Calculated properties

Al₂Ga₃Ca₃ (space group No. 63) | r²SCAN | number of electrons in occupied 4s states per Ga atom 1.3 | centroid of the occupied Ga 4s PDOS (E_F = 0) -6.35 eV | number of electrons in occupied 4p states per Ga atom 2.8 | centroid of the occupied Ga 4p PDOS (E_F = 0) -2.22 eV | number of electrons in occupied 3p states per Al atom 2.4 | centroid of the occupied Al 3p PDOS (E_F = 0) -2.95 eV
Ga₇RhSr₂ (space group No. 115) | r²SCAN | number of electrons in occupied 4d states per Rh atom 8.5 | centroid of the occupied Rh 4d PDOS (E_F = 0) -2.02 eV | number of electrons in occupied 4s states per Ga atom 1.1 | centroid of the occupied Ga 4s PDOS (E_F = 0) -6.67 eV | number of electrons in occupied 4p states per Ga atom 2.3 | centroid of the occupied Ga 4p PDOS (E_F = 0) -3.25 eV
AlCu₄Mg (space group No. 216) | r²SCAN | number of electrons in occupied 3d states per Cu atom 9.8 | centroid of the occupied Cu 3d PDOS (E_F = 0) -3.15 eV | number of electrons in occupied 3p states per Al atom 3.0 | centroid of the occupied Al 3p PDOS (E_F = 0) -3.27 eV
TaInO₄ (space group No. 60) | r²SCAN | number of electrons in occupied 5s states per In atom 0.5 | band center ε_5s − E_VBM of occupied In states -5.20 eV | number of electrons in occupied 5p states per In atom 0.7 | band center ε_5p − E_VBM of occupied In states -3.63 eV | number of electrons in occupied 5d states per Ta atom 2.3 | band center ε_5d − E_VBM of occupied Ta states -3.58 eV
CrSc₃C₄ (space group No. 71) | r²SCAN | number of electrons in occupied 3d states per Sc atom 1.8 | centroid of the occupied Sc 3d PDOS (E_F = 0) -3.00 eV | number of electrons in occupied 3d states per Cr atom 4.9 | centroid of the occupied Cr 3d PDOS (E_F = 0) -2.50 eV | number of electrons in occupied 2p states per C atom 3.4 | centroid of the occupied C 2p PDOS (E_F = 0) -4.35 eV
CaSeO₃ (space group No. 4) | r²SCAN | number of electrons in occupied 4p states per Se atom 2.1 | band center ε_4p − E_VBM of occupied Se states -4.74 eV | number of electrons in occupied 2p states per O atom 5.0 | band center ε_2p − E_VBM of occupied O states -2.52 eV
KV2SbO8 (space group C2/m) | r²SCAN | number of electrons in occupied 5p states per Sb atom 1.0 | band center ε_5p − E_VBM of occupied Sb states -4.88 eV | number of electrons in occupied 2p states per O atom 4.9 | band center ε_2p − E_VBM of occupied O states -2.02 eV
Al₇Ag₂LaCa₂ (space group No. 166) | r²SCAN | number of electrons in occupied 5d states per La atom 2.3 | centroid of the occupied La 5d PDOS (E_F = 0) -2.32 eV | number of electrons in occupied 4f states per La atom 0.2 | centroid of the occupied La 4f PDOS (E_F = 0) -1.79 eV | number of electrons in occupied 4d states per Ag atom 9.7 | centroid of the occupied Ag 4d PDOS (E_F = 0) -5.82 eV
LaTlGeS₄ (space group No. 11) | r2SCAN+rVV10 | number of electrons in occupied 4s states per Ge atom 1.2 | band center ε_4s − E_VBM of occupied Ge states -9.80 eV | number of electrons in occupied 4p states per Ge atom 2.2 | number of electrons in occupied 3p states per S atom 4.6 | band center ε_3p − E_VBM of occupied S states -1.87 eV
InAsS₃ (space group No. 62) | r2SCAN+rVV10 | number of electrons in occupied 3p states per S atom 4.5 | band center ε_3p − E_VBM of occupied S states -2.36 eV
NiCoZr₄P₂ (space group No. 6) | r²SCAN | number of electrons in occupied 4d states per Zr atom 3.1 | centroid of the occupied Zr 4d PDOS (E_F = 0) -2.11 eV | number of electrons in occupied 3d states per Co atom 7.8 | centroid of the occupied Co 3d PDOS (E_F = 0) -2.01 eV | number of electrons in occupied 3d states per Ni atom 8.8 | centroid of the occupied Ni 3d PDOS (E_F = 0) -2.33 eV
Bi₄ScLa₂Ca (space group No. 10) | r2SCAN+rVV10 | number of electrons in occupied 5d states per La atom 2.0 | number of electrons in occupied 4f states per La atom 0.2 | centroid of the occupied La 4f PDOS (E_F = 0) -0.78 eV | number of electrons in occupied 3d states per Sc atom 1.7 | centroid of the occupied Sc 3d PDOS (E_F = 0) -1.20 eV | number of electrons in occupied 6s states per Bi atom 1.7